{"compound": "surface of dried amorphous SiO₂, with exposed Si atoms under strain and 1.4 free OH per square nanometre", "system": "C atom (bonded to H, 2 C and Mo; one of 12 alike) of intact adsorbed Mo(C6H6)2, coverage 0.69 per nm²", "method": "r2SCAN+rVV10", "remark": "one small patch, and a learned potential made the glass; the surface is metastable, as it has a lower form", "bond length C-H [Å]": 1.08, "shortest bond length C-C [Å]": 1.40, "longest bond length C-C [Å]": 1.42, "bond length C-Mo [Å]": 2.32, "height above the adsorbate-free surface's top heavy atom [Å]": 0.6}